Calculated properties

Q: What does LDA give for V10CoNi (space group C2/m) (remark: doubtful: it includes the strain energy of another functional's geometry)?
A: The formation enthalpy is -0.08 eV atom⁻¹.

Q: What does LDA give for Hg2CdZnO4 (space group I-42m) (remark: doubtful: it includes the strain energy of another functional's geometry)?
A: The formation enthalpy is -0.92 eV atom⁻¹.

Task: estimate the AM05 result for TiZr2V (space group F-43m).
Answer: formation enthalpy 0.21 eV atom⁻¹

Task: estimate the rev-vdW-DF2 result for HgPb2I4 (space group C2/m).
Answer: formation enthalpy -0.79 eV atom⁻¹

Q: What does LDA give for Au2CdGeSe2Te2 (space group C2)?
A: The formation enthalpy is 0.00 eV atom⁻¹.

Task: estimate the r2SCAN result for calcium titanium trioxide (CaTiO3) (space group R-3).
Answer: formation enthalpy -3.40 eV atom⁻¹
Measurements on CaTiO3 (Pnma) find a formation enthalpy of -1658.5 kJ/mol, or -3.4379 eV/atom (298 K).

Task: estimate the PBEsol result for BaTiN2 (space group I-42d).
Answer: formation enthalpy -1.37 eV atom⁻¹

Task: estimate the SCAN+rVV10 result for Hf3Ru2Pd (space group P4/mmm) (remark: doubtful: it includes the strain energy of another functional's geometry).
Answer: formation enthalpy -0.84 eV atom⁻¹

Task: estimate the PBEsol result for Sc2Cd (space group P63/mmc).
Answer: formation enthalpy -0.22 eV atom⁻¹

Task: estimate the MS2 result for InGa5As6 (space group P31m) (remark: doubtful: it includes the strain energy of another functional's geometry).
Answer: formation enthalpy -0.31 eV atom⁻¹

Q: What does TM give for BaScCuTe3 (space group P21/m) (remark: doubtful: it includes the strain energy of another functional's geometry)?
A: The formation enthalpy is -1.19 eV atom⁻¹.

Task: estimate the r2SCAN result for WNi2 (space group Immm).
Answer: formation enthalpy -0.04 eV atom⁻¹

Task: estimate the SevenNet-0 (machine-learned potential) result for MnFeSi8 (space group Cmmm).
Answer: formation enthalpy -0.26 eV atom⁻¹

Q: What does PBEsol give for KAlS2 (space group I-4m2)?
A: The formation enthalpy is -1.25 eV atom⁻¹.

Task: estimate the HSE06 result for ordered Sn0.125Ge0.625Si0.25 (space group Cmm2).
Answer: formation enthalpy 0.06 eV atom⁻¹

Task: estimate the RPA@r2SCAN result for Mg3NbSbO8 (space group R3m).
Answer: formation enthalpy -2.51 eV atom⁻¹

Task: estimate the r2SCAN result for Y3SbBi2 (space group P-3m1).
Answer: formation enthalpy -1.23 eV atom⁻¹

Q: What does PET-OMat-S (machine-learned potential) give for rubidium triiodoplumbate (RbPbI3) (space group I4/mcm)?
A: The formation enthalpy is -1.11 eV atom⁻¹.

Task: estimate the PET-OMat-S (machine-learned potential) result for InGaPSb (space group P21/m).
Answer: formation enthalpy 0.02 eV atom⁻¹

Q: What does SCAN+rVV10 give for NaAlSiO4 (space group I-4)?
A: The formation enthalpy is -3.06 eV atom⁻¹.
When Na2Al2Si2O8 (phase not stated) is measured, the formation enthalpy is -1006.2 kcal/mol (298 K, crystalline, not glass).

Task: estimate the HSE06 result for Al4P3Sb (space group R3m) (remark: doubtful: it includes the strain energy of another functional's geometry).
Answer: formation enthalpy -0.56 eV atom⁻¹

Q: What does HSE06 give for Ca3SiF2 (space group Cmcm)?
A: The formation enthalpy is -2.20 eV atom⁻¹.

Q: What does SCAN give for VMnFeSn (space group F-43m) (remark: doubtful: a missing or small moment may come from starting with too little spin, or none)?
A: The formation enthalpy is 0.04 eV atom⁻¹.

Task: estimate the r2SCAN result for SrSe3 (space group Pc).
Answer: formation enthalpy -1.14 eV atom⁻¹